Calculated properties

According to DFT (PBEsol), interstitial vanadium diffusion in diamond-cubic Ge (path: the lowest for long-range travel, charge +2) (remark: the same calculation in r2SCAN missed its lab check) has a migration volume ΔV_m = ∂E_m/∂P of 10.8 Å^3, a ∂E_m/∂ε_biax in the (001) plane, tensile strain positive of -53 meV/%, a lower limit over orientations of the slope of hopping barrier versus tensile strain, uniaxial loading along [110] of -41 meV/% and a largest (most positive) strain coefficient of the migration energy among orientations, under uniaxial tension along [110] of -10 meV/%.
According to DFT (PBEsol), interstitial C (Cᵢ) diffusion in zincite (ZnO) (path: the lowest for long-range travel within one plane, charge +4) (remark: a rival form or path lies close; not checked against measurements) has a migration volume ΔV_m = ∂E_m/∂P of -2.2 Å^3, a ∂E_m/∂ε_biax in the (001) plane, tensile strain positive of 55 meV/%, a lower limit over orientations of the slope of hopping barrier versus tensile strain, uniaxial loading along [100] of 4 meV/% and a largest (most positive) strain coefficient of the migration energy among orientations, under uniaxial tension along [100] of 20 meV/%.
At the DFT (PBEsol) level, interstitial Fe (Feᵢ) diffusion in 4H-SiC (path: the lowest for long-range travel within one plane, charge +2) (remark: a change of spin could lower the barrier; a rival form or path lies close; not checked against measurements) shows a migration volume ΔV_m = ∂E_m/∂P of 9.4 Å^3.
At the DFT (r2SCAN) level, interstitial H (Hᵢ) diffusion in wurtzite BeO (path: the lowest for long-range travel within one plane, charge +1) (remark: a rival form or path lies close; not checked against measurements) shows a migration volume ΔV_m = ∂E_m/∂P of -1.6 Å^3, a ∂E_m/∂ε_biax in the (001) plane, tensile strain positive of 28 meV/%, a lower limit over orientations of the slope of hopping barrier versus tensile strain, uniaxial loading along [100] of -10 meV/% and a largest (most positive) strain coefficient of the migration energy among orientations, under uniaxial tension along [100] of 52 meV/%.
At the hybrid DFT (HSE06) level, interstitial W (Wᵢ) diffusion in ordered Hf₀.₅Zr₀.₅O₂ (Pc) (an ordered alloy, path: the lowest for long-range travel along one line, charge +2) (remark: a rival form or path lies close; not checked against measurements) shows a migration volume ΔV_m = ∂E_m/∂P of -3.2 Å^3, a ∂E_m/∂ε_biax in the (001) plane, tensile strain positive of 213 meV/% and a strain derivative of the migration barrier for uniaxial stress along [100] (tensile strain positive) of 13 meV/%.
At the hybrid DFT (HSE06) level, the F–vacancy pair moving on the O sublattice in tetragonal GeO₂ (path: the lowest for long-range travel, charge +1) (remark: a rival form or path lies close; not checked against measurements) shows a migration volume ΔV_m = ∂E_m/∂P of 15.1 Å^3, a ∂E_m/∂ε_biax in the (001) plane, tensile strain positive of -399 meV/% and a strain derivative of the migration barrier for uniaxial stress along [100] (tensile strain positive) of -110 meV/%.
According to DFT (r2SCAN), the Al–vacancy pair moving on the Mg sublattice in rock-salt MgO (path: the lowest for long-range travel, charge -1) (remark: a rival form or path lies close; not checked against measurements) has a migration volume ΔV_m = ∂E_m/∂P of 6.3 Å^3, a strain derivative of the migration barrier for biaxial strain in the (001) plane (tensile positive), minimum over orientations of -105 meV/%, a dE_m/dε for in-plane biaxial strain, (001) plane (ε > 0 in tension, max. over orientations) of -84 meV/%, a lower limit over orientations of the slope of hopping barrier versus tensile strain, uniaxial loading along [110] of -106 meV/% and a largest (most positive) strain coefficient of the migration energy among orientations, under uniaxial tension along [110] of 7 meV/%.
At the DFT (PBEsol) level, interstitial F (Fᵢ) diffusion in wurtzite GaN (path: the lowest for long-range travel along one line, charge -1) (remark: a rival form or path lies close; not checked against measurements) shows a migration volume ΔV_m = ∂E_m/∂P of 2.6 Å^3, a ∂E_m/∂ε_biax in the (001) plane, tensile strain positive of -223 meV/% and a strain derivative of the migration barrier for uniaxial stress along [100] (tensile strain positive) of -75 meV/%.
According to DFT (PBEsol), the N–vacancy pair moving on the O sublattice in monoclinic ZrO₂ (P2₁/c) (path: the lowest for long-range travel along one line, charge -1) (remark: a rival form or path lies close; not checked against measurements) has a migration volume ΔV_m = ∂E_m/∂P of -3.4 Å^3, a ∂E_m/∂ε_biax in the (001) plane, tensile strain positive of 17 meV/% and a strain derivative of the migration barrier for uniaxial stress along [100] (tensile strain positive) of 15 meV/%.
According to DFT (r2SCAN), the Ta–vacancy pair moving on the Mo sublattice in bcc Mo (path: the lowest for long-range travel) (remark: a rival form or path lies close; the same calculation in PBEsol missed its lab check) has a migration volume ΔV_m = ∂E_m/∂P of 0.2 Å^3, a strain derivative of the migration barrier for biaxial strain in the (110) plane (tensile positive), minimum over orientations of -52 meV/%, a dE_m/dε for in-plane biaxial strain, (110) plane (ε > 0 in tension, max. over orientations) of 45 meV/%, a lower limit over orientations of the slope of hopping barrier versus tensile strain, uniaxial loading along [100] of -3 meV/% and a largest (most positive) strain coefficient of the migration energy among orientations, under uniaxial tension along [100] of 0 meV/%.
At the DFT (PBEsol) level, the Si–vacancy pair moving on the Ir sublattice in face-centered cubic Ir (path: the lowest for long-range travel) (remark: this method missed its lab check) shows a migration volume ΔV_m = ∂E_m/∂P of 2.6 Å^3, a strain derivative of the migration barrier for biaxial strain in the (111) plane (tensile positive), minimum over orientations of -156 meV/%, a dE_m/dε for in-plane biaxial strain, (111) plane (ε > 0 in tension, max. over orientations) of -5 meV/%, a lower limit over orientations of the slope of hopping barrier versus tensile strain, uniaxial loading along [100] of -110 meV/% and a largest (most positive) strain coefficient of the migration energy among orientations, under uniaxial tension along [100] of 13 meV/%.
According to DFT (r2SCAN), N migration by the vacancy mechanism in HfO2 (Pca21) (path: the lowest for long-range travel along one line, on O's site, paired with a vacancy of O, charge +1) (remark: a rival form or path lies close; not checked against measurements) has a migration volume ΔV_m = ∂E_m/∂P of 1.7 Å^3, a ∂E_m/∂ε_biax in the (001) plane, tensile strain positive of -268 meV/% and a strain derivative of the migration barrier for uniaxial stress along [100] (tensile strain positive) of -71 meV/%.
According to DFT (PBEsol), the Co–vacancy pair moving on the Rh sublattice in face-centered cubic Rh (path: the lowest for long-range travel) (remark: this method missed its lab check) has a migration volume ΔV_m = ∂E_m/∂P of 2.1 Å^3, a strain derivative of the migration barrier for biaxial strain in the (111) plane (tensile positive), minimum over orientations of -73 meV/%, a dE_m/dε for in-plane biaxial strain, (111) plane (ε > 0 in tension, max. over orientations) of -48 meV/%, a lower limit over orientations of the slope of hopping barrier versus tensile strain, uniaxial loading along [100] of -109 meV/% and a largest (most positive) strain coefficient of the migration energy among orientations, under uniaxial tension along [100] of 31 meV/%.
At the hybrid DFT (HSE06) level, the N–vacancy pair moving on the O sublattice in rhombohedral perovskite AlLaO₃ (path: the lowest for long-range travel, charge +1) (remark: rough, as the host's stress is far from linear; a rival form or path lies close; an unconfirmed saddle; not checked against measurements) shows a migration volume ΔV_m = ∂E_m/∂P of 3.9 Å^3, a ∂E_m/∂ε_biax in the (001) plane, tensile strain positive of -75 meV/%, a lower limit over orientations of the slope of hopping barrier versus tensile strain, uniaxial loading along [100] of -89 meV/% and a largest (most positive) strain coefficient of the migration energy among orientations, under uniaxial tension along [100] of 26 meV/%.
According to DFT (PBEsol), interstitial Ti (Tiᵢ) diffusion in c-BN (path: the lowest for long-range travel, charge +2) (remark: a rival form or path lies close; not checked against measurements) has a migration volume ΔV_m = ∂E_m/∂P of 0.3 Å^3, a strain derivative of the migration barrier for biaxial strain in the (001) plane (tensile positive), minimum over orientations of -71 meV/%, a dE_m/dε for in-plane biaxial strain, (001) plane (ε > 0 in tension, max. over orientations) of 102 meV/%, a lower limit over orientations of the slope of hopping barrier versus tensile strain, uniaxial loading along [110] of -82 meV/% and a largest (most positive) strain coefficient of the migration energy among orientations, under uniaxial tension along [110] of 158 meV/%.
At the hybrid DFT (HSE06) level, H migration by the interstitial mechanism in zinc-blende GaSb (F-43m) (path: the lowest for long-range travel, charge +1) (remark: a rival form or path lies close; not checked against measurements) shows a migration volume ΔV_m = ∂E_m/∂P of -5.3 Å^3, a strain derivative of the migration barrier for biaxial strain in the (001) plane (tensile positive), minimum over orientations of -3 meV/%, a dE_m/dε for in-plane biaxial strain, (001) plane (ε > 0 in tension, max. over orientations) of 32 meV/%, a lower limit over orientations of the slope of hopping barrier versus tensile strain, uniaxial loading along [110] of -7 meV/% and a largest (most positive) strain coefficient of the migration energy among orientations, under uniaxial tension along [110] of 16 meV/%.